Computed values

With BLYP+D3, we obtain for a neutral nitrogen vacancy (site 2 of 2) in beta-germanium nitride (28-atom simulation cell, Ge-rich chemical potentials) (remark: doubtful: it includes the strain energy of another functional's geometry) a formation energy of 2.47 eV.
With PET-OMat-S (machine-learned potential), we obtain for a neutral sodium-on-silver antisite in NaAgClBr in R3m, #160 (28-atom cell, chemical potentials of the pure elements) a formation energy of -2.67 eV.
With r2SCAN meta-GGA, we obtain for a neutral cobalt vacancy in CaF2-type cobalt disilicide (24-atom simulation cell, Co-rich chemical potentials) a formation energy of 2.52 eV.
With DFT (PBE), we obtain for a neutral Al-on-In antisite (site 1 of 3) in In4Ga3AlN8 in P-4 (32-atom cell, from the pure elements) a formation energy of -2.78 eV.